DFT results

When Rb₄HICl₂ (Cmmm) is calculated with rSCAN (remark: doubtful: it includes the strain energy of another functional's geometry), the ΔH_mix relative to Rb₄HCl₃ (Cmmm) and Rb₄HI₃ (Cmmm) is 2.694 meV/atom.